Computed values

## SnS-type monolayer of SnGeTe2 (Ge and Te above, Sn and Te below), optimized from a polar starting geometry
DFT-PBEsol results
remark: not checked against measurements
lattice constant along the armchair (AC) axis: 4.428 Å
zigzag-direction cell parameter: 4.324 Å
vertical centre-to-centre distance between the highest and lowest atoms: 3.05 Å
in-plane polar displacement of the cations along the armchair (AC) direction: 0.210 Å
in-plane dipole moment per unit area (2D polarization): 233 pC/m
out-of-plane electrostatic potential difference Δφ, vacuum above minus below: -0.300 V

## an SnS-type monolayer of PbS, relaxed from a polar start
DFT (LDA) results
remark: not checked against measurements; it has no polar well
lattice constant along the armchair (AC) axis: 4.125 Å
zigzag-direction cell parameter: 4.124 Å
vertical centre-to-centre distance between the highest and lowest atoms: 2.82 Å
in-plane polar displacement of the cations along the armchair (AC) direction: 0.000 Å